Simulation summary

Crystal	Case	Method	Remark	Result
a (110) superlattice of rutile TiO2 and GeO2	2 and 2 cation planes in turn, stress-free, space group Pmma, the ideal rutile cell's axes a ≤ b, single domain at 0 K and fixed strain	PBEsol	the same calculation in r2SCAN+rVV10 missed its lab check; the soft mode is very sensitive to the pseudopotentials; undoped rutile TiO2 comes out much too soft	lowest principal static permittivity 30.0; middle principal static permittivity 56.5; highest principal static permittivity 474
previously adsorbate-free (101̄0) face of GaN loaded with 4.1 HF per square nanometer	removal of one surface atom as NH3(g), 0.99 nm² supercell	rev-vdW-DF2//r²SCAN+rVV10	not checked against measurements; an upper bound	removal energy (at the easiest site found, with any ligands taken from the surface) 5.91 eV
AbA CaC-stacked van der Waals heterostructure of monolayer WSSe (S-W-Se, S side down) on monolayer MoSe₂	atomic planes listed from the bottom, A/B/C for anions, layers strained to share one in-plane unit cell	rev-vdW-DF2 with spin-orbit coupling	not checked against measurements	valence band maximum relative to the vacuum above (at K) -4.674 eV; share of the valence band maximum on layer 1 from the bottom 99 %; share of the valence band maximum on layer 2 from the bottom 1 %; conduction band minimum relative to the vacuum above (at K) -3.721 eV; share of the conduction band minimum on layer 1 from the bottom 0.00 %; share of the conduction band minimum on layer 2 from the bottom 100 %
Ruddlesden-Popper Sr4Ti3O10 with 4 Ca for Sr in 2 formula units	lowest arrangement found, stress-free, space group Aea2	r²SCAN+rVV10	not checked against measurements; the Ruddlesden-Popper cell can't hold tilts that may lower it	mean bond length of Ca 2.445 Å; shortest bond of Ca 2.246 Å; effective coordination number of Ca 6.7; largest displacement of Ca from its ideal site 0.17 Å; mean bond length of Sr 2.717 Å; shortest bond of Sr 2.561 Å
ReF₆ adsorbed on hydroxylated α-Al₂O₃(0001) with 15.3 × 10¹⁴ bridging OH per cm²	0.73 intact molecules per nm²	r²SCAN+rVV10	a bond of the surface opens	shortest bond from adsorbate Re to surface O 1.87 Å; shortest hydrogen bond (O-H···F, from the surface's H to the acceptor) 1.46 Å; largest change in Re-F bond length on adsorption 0.152 Å
gas-phase ligand-exchange intermediate (reactants ZrCl₄ + BH₃, products ZrHCl₃ + BH₂Cl)	total spin 0, having both the existing and the new bonds	PBE0-D3(BJ)//ωB97X-D3(BJ)	not checked against measurements	enthalpy at 298 K relative to the separated reactants -87.0 kJ/mol
w-aluminum nitride	defect pair of an interstitial H atom and the N vacancy, charge +1, spin 1/2, about C1 symmetry, nucleus: Al with 1 H at 1.76 Å and 3 N at 1.84 to 1.88 Å, 3.37 Å from the atom with the most spin	PBEsol on HSE06 geometries	this charge is never the stable one	quadrupole coupling eQVzz/h of ²⁷Al 16.2 MHz; net spin on the atom (in its Voronoi cell) 0.015 electrons
Si(001)-(2×1) slab with the remaining surface sites passivated by hydrogen	gain peak (mostly the symmetric Ge-H stretch of GeH3 bonded to Ge) in the infrared difference spectrum (after less before, reacting groups only, field normal to the surface, 20 cm-1 line width) of the step GeH4(g) → GeH3* + H* (at the two atoms of one dimer (bare Si and bare Ge)), 2.4 nm² surface cell	r²SCAN+rVV10	not checked against measurements; this method's intensities are noisy on Si and Ge, and weak ones by twofold or more; the product may have lower forms	infrared intensity gained (per cell, as that of one line of the same height) 30 km/mol